DFT results

Sc3NiAl5 [Imma] was studied in DFT-r2SCAN, where its modulus of elasticity in shear equals 75 GPa and its E-modulus equals 181 GPa.
Within DFT-r2SCAN, ZrTi2TaB6 [Amm2] is found to have a modulus of elasticity in shear of 234 GPa and an E-modulus of 537 GPa.